Simulation summary

RPBE//rev-vdW-DF2 run on SiH2F on the (211) surface of rhodium (remark: the same calculation in rev-vdW-DF2 missed its lab check; a bond is so stretched that an adsorbate may be little more than its pieces; some starts fell apart, so it may be short-lived) finished: formation energy w.r.t. HF(g) + SiH4(g) + H2(g) = -2.36 eV
PBE0-D3(BJ)//ωB97X-D3(BJ) run on the gas-phase ion-pair formation e⁻ + GeCl(OMe) → Ge(OMe)⁺ + Cl⁻ + e⁻ (remark: not checked against measurements) finished: Eth (thermochemical, 0 K) = 7.31 eV
CCSD(T)//ωB97X-D3(BJ) run on the gas-phase dissociative ionization e⁻ + B(O)Me → BMe + O⁺ + 2 e⁻ (remark: not checked against measurements) finished: Eth (thermochemical, 0 K) = 22.64 eV
r2SCAN+rVV10//PBE0-D3(BJ) run on gas-phase reaction CH2CHCCH → CHCCCH + H2 (remark: not checked against measurements) finished: heat of reaction, ΔH, at 298 K = 175.5 kJ/mol
HSE06 (relaxed in HSE06) run on chlorine-on-oxygen substitutional defect in InGaZnO4 (amorphous, 3 K/ps cooling), originally fourfold-coordinated O site, 2.02 Å to Zn, 2.07 Å to In, 2.10 Å to Zn, 2.12 Å to In (remark: a learned potential made the glass; not checked against measurements; one site in one model; the ion has left its site, so it's more like an interstitial near a neutral vacancy; includes a lasting rearrangement of the glass) finished: (−/+) defect level below the bottom of the conduction band = -0.70 eV
ωB97X-D3(BJ) run on gaseous NbO(OMe)3, name: trimethoxooxoniobium finished: shortest Nb–O bond length (central atom to ligand) = 1.700 angstrom, longest Nb–O distance from the central atom to a ligand = 1.892 angstrom, smallest O–Nb–O bond angle = 108 °, largest O–Nb–O bond angle = 111 °
DD-PBE0 run on N_O in amorphous In-Zn oxide (In:Zn = 1:1), where the host O had bonds of 1.97 Å to Zn and 2.17, 2.17 and 2.22 Å to In, Fermi level at the bottom of the conduction band, with respect to 1/2 N2 and 1/2 O2 (remark: a learned potential made the glass; not checked against measurements, and a related check on crystals missed; a single hole may be bound too weakly; one site in one model) finished: E_f (q = 0) = 5.10 eV
HSE06 on r2SCAN+rVV10 geometries run on antipolar o-ZrO2 (Pbca) containing 6.25% Al and 3.12% Ge on a cation basis plus compensating V_O on 1.56% of the O sublattice, fully relaxed Zr29Al2GeO63 supercell, one special quasi-random structure (remark: not checked against measurements; the polar phase is strongly distorted) finished: highest occupied level relative to that of the polar Pca2_1 phase, aligned at the anions = 0.07 eV, ΔE_CBM vs polar Pca21 phase (anion alignment) = 0.00 eV
HSE06 + transition-state theory with a kT/h prefactor run on •Ga≡N3 defect near the Al2SiO5/GaN(0001) interface, 0.9 Å into the GaN from interface 1, the Ga face, (0001), of GaN against Al2SiO5, total charge +1, reaction: Ga-H + H on an anion → bare Ga + H2 (remark: one path at one site in one model; not checked against measurements) finished: log10 of the ZPE-corrected reverse rate constant in s⁻¹ at 125 °C = 10.9, log10 of the ZPE-corrected reverse rate constant in s⁻¹ at 400 °C = 11.9
HSE06 run on bixbyite In2O3 [Ia-3, no. 206], Ge replacing In complexed with F at an interstitial site, charge +1, spin 1/2, on the In site with 6 O at a mean 2.18 Å, about C1 symmetry, nucleus: In with 6 O at 2.12 to 2.28 Å, 3.55 Å from the atom with the most spin (remark: a lower, rearranged state exists) finished: CQ(¹¹⁵In) = 144 MHz, asymmetry parameter of the electric-field-gradient (EFG) tensor = 0.87, spin density integrated over the atom's Voronoi cell = -0.001 electrons, l = 0 projected spin population in the atom's PAW sphere = -0.001 electrons, atomic p spin population ρp (PAW sphere) = -0.001 electrons
PBEsol on r2SCAN+rVV10 geometries run on short-circuited Ta(110)/HfO2(001)/Ta(110) capacitor with a polar Pca2_1 film, abrupt single-domain model, 8 cation planes across the film, bcc Ta lattice-matched to the film by strain, cubic fluorite as the polarization reference (remark: the same calculation in HSE06 missed its lab check) finished: electron barrier height for polarization directed away from the interface = 1.19 eV, n-type Schottky barrier with polarisation pointing towards the interface = 1.63 eV, depth of the valence-band maximum below the electrode Fermi level (P away from the interface) = 3.23 eV, hole SBH at the interface on the head side of the polarization vector = 2.78 eV
LDA run on wurtzite-type Al0.67Sc0.33N substituted with zinc on 12.5% of the cation sites and compensating nitrogen vacancies on 4.17% of the nitrogen sites, fully relaxed Al26Sc16Zn6N46 supercell, one special quasi-random structure (remark: the same calculation in r2SCAN+rVV10 missed its lab check) finished: piezoelectric coupling coefficient kt^2 = 24.4 %
PBEsol ΔSCF on r2SCAN+rVV10 geometries run on adsorbate-free CoSi2(111) cut to expose an intact Si-Co-Si sandwich layer, surface Co atom (bonded to 7 Si, and to Ge of the adsorbate; 0.4 Å below the adsorbate-free surface's top heavy atom) beside reacted GeCl4 (split into Cl3Ge (on Co and Si) and Cl (on Co and Si)), surface concentration Γ = 0.91 nm⁻² (remark: its lab check passed, but had no case like this; other products may be lower) finished: Co 2p3/2 core-level shift with respect to the substrate line = 0.14 eV
PBEsol ΔSCF on r2SCAN+rVV10 geometries run on Co(0001) (clean surface), C atom (bonded to 3 H and O) of intact adsorbed MeOH, surface concentration Γ = 1.19 nm⁻² finished: C 1s core-electron binding energy (CEBE) from EF on a scale anchored to one measured line = 286.19 eV
a mean-field microkinetic model on rev-vdW-DF2 (worse than guessing on published processes) run on Mo(acac)3-based thermal ALD of molybdenum on molybdenum (110) with Si2H6 as the reactant gas, doses: 10 Pa for 2 s then 100 Pa for 10 s, with 5 s purges, acac: acetylacetonate (remark: this model missed its lab check; the precursor already loosens a ligand as it lands; the model has no sink for the precursor's carbon, so any that stays limits growth; no growth of Mo, with solid MoSi2 favoured; that may be false, as this functional puts deposition too far uphill) finished: net Mo GPC at 400 °C = 0.00 atoms/nm²
ωB97X-D3(BJ) run on homogeneous gas reaction MoOF4 + HI → Mo(OH)F4I (addition route) finished: activation entropy ΔS‡ at 298 K and 1 bar for the singlet pathway from isolated reactants = -138.5 J/(mol K), ZPE contribution to ΔH‡ relative to the separated reactants on the singlet surface = -1.2 kJ/mol
r2SCAN+rVV10 run on bare NiAl(110), Mo atom (bonded to O and 4 Cl, and to Ni of the surface) of intact adsorbed MoOCl4, coverage 1.08 per nm² (remark: may be in another magnetic state; at best metastable, as a reacted form is lower) finished: bonded Mo–O distance = 1.80 angstrom, Mo-Cl bond length (min) = 2.30 angstrom, maximum bond distance r_max(Mo–Cl) = 2.68 angstrom, length of the Mo-Ni bond to the substrate = 2.61 angstrom, height above the topmost non-hydrogen atom of the adsorbate-free surface = 2.3 angstrom
a collision-limit estimate on r2SCAN-D4//PBE0-D3(BJ) run on gas-phase reaction HfPhCl3 → HfCl3 + Ph (remark: not checked against measurements) finished: log10 of the upper limit to the high-pressure-limit rate constant (s⁻¹) at 200 °C = -19.2, log10 of the upper limit to the high-pressure-limit rate constant (s⁻¹) at 300 °C = -12.6, log10 of the upper limit to the high-pressure-limit rate constant (s⁻¹) at 400 °C = -8.0
ωB97X-D3(BJ) run on gaseous Ga(AsH3), name: (arsine)gallium finished: d(Ga–As) = 2.750 angstrom
rev-vdW-DF2//r2SCAN+rVV10 run on Ge(111) capped by a monolayer of Br, one on each topmost Ge, etch step (*Ge)2GeBr2 + HBr(g) → (*Ge)GeBr3 + *GeH (HBr breaking the Ge-Ge back bond; once the site has reacted with 1 Br2), 1.25 nm^2 surface supercell (remark: r2SCAN+rVV10 missed its lab check on barriers; a barrierless path may exist; a higher saddle may lie on the way; an adsorbed atom starts beneath the surface; includes the strain of a crowded layer; other bonds change too; the saddle covers only a later part of the step) finished: activation energy referenced to the starting configuration of the path = 1.03 eV, ΔETS (relative to the separated reactants) = -0.98 eV
binary-encounter-Bethe (BEB) theory on Hartree-Fock orbitals with an ωB97M-V threshold run on gaseous MoOCl2, name: dichlorooxomolybdenum (remark: not checked against measurements; Hartree-Fock's electronic state may differ from DFT's) finished: total electron ionization cross section at 70 eV = 11.0 Å², total electron ionization cross section at 100 eV = 10.8 Å², total electron ionization cross section at 200 eV = 8.76 Å², total electron ionization cross section at 500 eV = 5.23 Å², total electron ionization cross section at 1000 eV = 3.19 Å²
r2SCAN on HSE06 geometries run on α-quartz SiO2 [P3221], Hf on Si's site next to interstitial O, charge -1, spin 1/2, about C1 symmetry, nucleus: Hf with 5 O at 1.94 to 2.05 Å, part of the defect, 2.04 Å from the atom with the most spin finished: spin density integrated over the atom's Voronoi cell = -0.017 electrons
transition-state theory on r2SCAN+rVV10 run on bare Cu(111), tetrakis(tert-butoxo)hafnium adsorbed on a full inhibitor layer of butylphosphonic acid (bound by BuPO3H2 → PC4H10O3* + ½ H2; 5.4 per nm²), 1.48 nm² cell, gas at 10 Pa (remark: not checked against measurements; with estimated vibrations) finished: log10 of the equilibrium fractional coverage by the intact molecule at 250 °C, ignoring reactions = -11.8
r2SCAN run on a-In–Ga–Zn–O with cation ratio In:Ga:Zn = 5:1:3, O atom (bonded to 1 In, 2 Ga and 1 Zn; 2.89 Å from the defect) at an O vacancy (charge 0; the missing O was bonded to 1 Ga and 2 Zn; nearest metals Ga at 1.6 Å, Zn at 1.7 Å, Zn at 1.8 Å, In at 3.0 Å and Ga at 3.4 Å) (remark: such values missed their lab check; a learned potential made the glass) finished: C_Q(¹⁷O) = 3.25 MHz, EFG tensor asymmetry = 0.17
ωB97X-D3(BJ) run on gaseous SbCl2(SH)⁺, doublet, cation of: dichloro(sulfanyl)antimony finished: shortest Sb–Cl bond length (central atom to ligand) = 2.274 angstrom, longest Sb–Cl distance from the central atom to a ligand = 2.341 angstrom, d(Sb–S) = 2.522 angstrom, θ(Cl–Sb–Cl) = 98 °, smallest angle subtended at antimony by its chlorine and sulfur neighbours = 71 °, max. bond angle Cl-Sb-S = 95 °
CCSD(T)//ωB97X-D3(BJ) run on Bi–S bond in gas-phase BiS (remark: not checked against measurements) finished: dissociation energy at 0 K = 3.16 eV
r2SCAN + T-matrix and Boltzmann transport run on zinc blende InP [F-43m, no. 216], Mg replacing In, q = -1, defect density 1×10²⁰ cm⁻³, without phonon-carrier scattering (remark: this method missed its lab check on dopants that give free carriers; the defect's scattering is probably a little low; the change in the bonds probably reaches beyond the atoms calculated) finished: loss of lattice thermal conductivity (LTC) at 300 K = 50 %, 1/κ_defective − 1/κ_pristine at 300 K = 16 m K/kW
r2SCAN-D4//ωB97X-D3(BJ) run on gas-phase dissociative ionization e⁻ + Ni(MeCp)F → NiF + MeCp⁺ + 2 e⁻ (remark: not checked against measurements; an electronic state is unsure; a ground state's spin is unsure) finished: Eth (thermochemical, 0 K) = 11.68 eV
r2SCAN run on C54 TiSi2, C at an interstitial site, at the energy minimum of the migration path (remark: a rival form or path lies close; not checked against measurements) finished: V_rel = 2.1 Å3
LAK on r2SCAN geometries run on amorphous In-Ga mixed oxide with a molar In-to-Ga ratio of 2:1, O atom (bonded to 1 In and 2 Ga; 3.30 Å from the defect) at an O vacancy holding two H (charge +2; as one H on metal and a hydroxyl; the missing O was bonded to 4 In; nearest metals In at 2.1 Å, In at 2.2 Å, In at 2.3 Å, In at 2.6 Å and In at 3.6 Å) (remark: such values missed their lab check; a learned potential made the glass) finished: C_Q(¹⁷O) = 4.59 MHz
DD-r2SCAN run on zinc blende GaAs, B replacing Ga, lowest formation energy configuration for each q finished: relaxation volume ΔV_rel of the 0 charge state = -21.4 Å3, formation energy sensitivity to equibiaxial tensile strain in the (001) plane for the defect with charge 0, ∂E_form/∂ε = 114 meV/%, ∂E_form/∂ε for [110] uniaxial loading with free lateral relaxation, tensile strain positive, charge 0 = 56 meV/%
HISS run on monoclinic ZrO2 [P21/c], Rh on Zr's site, net spin 1 μB at charge -4 and 0 μB at charge -5, in a metastable form at charge -4 (remark: one charge is never the lowest (negative U); it has rearranged away from the named sites; a lower electronic state was found; such values missed their lab check) finished: relaxation energy in charge state -4, from the equilibrium geometry of charge state -5 = 1.12 eV, relaxation energy in charge state -5, from the equilibrium geometry of charge state -4 = 1.93 eV